* Zr6BeCl12 (R-3), H_i center: r2SCAN+rVV10, against HSE06's band edges depth of the donor charge transition level from the CBM 0.77 eV, acceptor level of interstitial hydrogen above the valence-band maximum 1.50 eV, depth of the deepest CTL from the closest band edge 0.77 eV
* ZnK2Te2 (Ibam), Sb_Te center: r2SCAN+rVV10, against HSE06's band edges depth of the donor charge transition level from the CBM 2.63 eV, dopant acceptor ionisation energy (Ea − Ev) 1.34 eV, depth of the deepest CTL from the closest band edge 1.34 eV